Task: estimate the r²SCAN result for the Fe-Pt-Al compound Fe2Pt5Al (Pbam, #55).
Answer: mean atoms-in-molecules (AIM) charge on Fe 0.96 e, mean atoms-in-molecules (AIM) charge on Pt -0.83 e and mean atoms-in-molecules (AIM) charge on Al 2.21 e

Q: What does r2SCAN+rVV10 give for francium lithium magnesium telluride (FrLiMgTe2) (I-4m2, #119)?
A: The mean atoms-in-molecules (AIM) charge on Fr is 0.78 e, the mean atoms-in-molecules (AIM) charge on Li is 0.87 e, the mean atoms-in-molecules (AIM) charge on Mg is 1.60 e and the mean atoms-in-molecules (AIM) charge on Te is -1.63 e.

Q: What does r²SCAN give for titanium niobium carbide (Ti3NbC4) (Cmmm, #65)?
A: The mean atoms-in-molecules (AIM) charge on Ti is 1.79 e, the mean atoms-in-molecules (AIM) charge on Nb is 1.92 e and the mean atoms-in-molecules (AIM) charge on C is -1.82 e.

Q: What does r²SCAN give for the Sr-Pd-Ag compound Sr8Pd3Ag2 (Cmmm, #65)?
A: The mean atoms-in-molecules (AIM) charge on Sr is 1.20 e, the mean atoms-in-molecules (AIM) charge on Pd is -1.90 e and the mean atoms-in-molecules (AIM) charge on Ag is -1.95 e.

Task: estimate the r²SCAN result for PRuS (P2_1, #4).
Answer: mean atoms-in-molecules (AIM) charge on Ru 0.43 e, mean atoms-in-molecules (AIM) charge on P 0.12 e and mean atoms-in-molecules (AIM) charge on S -0.55 e

Q: What does r2SCAN+rVV10 give for C10H8O4N6 (P-1, #2)?
A: The mean atoms-in-molecules (AIM) charge on C is 0.51 e, the mean atoms-in-molecules (AIM) charge on H is 0.09 e, the mean atoms-in-molecules (AIM) charge on O is -1.20 e and the mean atoms-in-molecules (AIM) charge on N is -0.16 e.

Q: What does r²SCAN give for NbZnAl (Imma)?
A: The mean atoms-in-molecules (AIM) charge on Nb is 0.48 e, the mean atoms-in-molecules (AIM) charge on Zn is -1.11 e and the mean atoms-in-molecules (AIM) charge on Al is 0.63 e.

Q: What does r²SCAN give for the Tc-Ir compound Tc3Ir (P6_3/mmc, #194)?
A: The mean atoms-in-molecules (AIM) charge on Tc is 0.28 e and the mean atoms-in-molecules (AIM) charge on Ir is -0.85 e.

Task: estimate the r²SCAN result for Y4CoPd3 (Pmm2).
Answer: mean atoms-in-molecules (AIM) charge on Y 1.58 e, mean atoms-in-molecules (AIM) charge on Co -1.43 e and mean atoms-in-molecules (AIM) charge on Pd -1.64 e

Task: estimate the r²SCAN result for thallium rhenium sulfide (Tl2Re3S6) (C2/c, #15).
Answer: mean atoms-in-molecules (AIM) charge on Tl 0.65 e, mean atoms-in-molecules (AIM) charge on Re 0.99 e and mean atoms-in-molecules (AIM) charge on S -0.71 e

Task: estimate the r2SCAN+rVV10 result for silver aluminum selenide (AgAlSe2) (P-4m2, #115).
Answer: mean atoms-in-molecules (AIM) charge on Ag 0.34 e, mean atoms-in-molecules (AIM) charge on Al 2.22 e and mean atoms-in-molecules (AIM) charge on Se -1.28 e

Task: estimate the r²SCAN result for Y3In2Al4 (C2/m).
Answer: mean atoms-in-molecules (AIM) charge on Y 1.44 e, mean atoms-in-molecules (AIM) charge on In -1.59 e and mean atoms-in-molecules (AIM) charge on Al -0.28 e

Q: What does r2SCAN+rVV10 give for sodium silver plutonium selenide (NaAgPuSe3) (Cmcm, #63)?
A: The mean atoms-in-molecules (AIM) charge on Na is 0.88 e, the mean atoms-in-molecules (AIM) charge on Ag is 0.14 e, the mean atoms-in-molecules (AIM) charge on Pu is 1.79 e and the mean atoms-in-molecules (AIM) charge on Se is -0.94 e.

Task: estimate the r²SCAN result for Ni2RhPt3 (Cmmm).
Answer: mean atoms-in-molecules (AIM) charge on Ni 0.44 e, mean atoms-in-molecules (AIM) charge on Rh 0.18 e and mean atoms-in-molecules (AIM) charge on Pt -0.35 e

Task: estimate the r²SCAN result for the V-W-Al compound V6WAl (Amm2, #38).
Answer: mean atoms-in-molecules (AIM) charge on V 0.26 e, mean atoms-in-molecules (AIM) charge on W -1.47 e and mean atoms-in-molecules (AIM) charge on Al -0.06 e

Q: What does r2SCAN+U give for radium cadmium neptunium oxide (Ra2CdNpO6) (Fm-3m, #225)?
A: The mean atoms-in-molecules (AIM) charge on Ra is 1.64 e, the mean atoms-in-molecules (AIM) charge on Cd is 1.33 e, the mean atoms-in-molecules (AIM) charge on Np is 2.74 e and the mean atoms-in-molecules (AIM) charge on O is -1.23 e.